4H-SiC, magnesium-boron pair (Mg_{Si}–B_{Si}), 4H polytype, charge -2, spin 1/2, on the quasi-cubic site of Si and the quasi-cubic site of Si, about C1 symmetry, nucleus: Si with 4 C at 1.87 to 1.91 Å, 1.88 Å from the atom with the most spin
functional: HSE06
remark: the isotropic part lacks core polarization
principal ²⁹Si hyperfine value (smallest in size): 28.3 MHz
principal ²⁹Si hyperfine value (middle in size): 29.8 MHz
principal ²⁹Si hyperfine value (largest in size): 32.1 MHz

Si-I, chromium-indium pair (Cr_{i}–In_{Si}), charge 0, spin 5/2, about C3v symmetry, nucleus: Si with 3 Si at 2.33 to 2.37 Å, 1 In at 2.60 Å and 1 Cr at 2.81 Å, 2.81 Å from the atom with the most spin, mean of 3 alike
functional: HSE06
remark: the isotropic part lacks core polarization
principal ²⁹Si hyperfine value (smallest in size): 0.54 MHz
principal ²⁹Si hyperfine value (middle in size): 1.06 MHz
principal ²⁹Si hyperfine value (largest in size): -3.29 MHz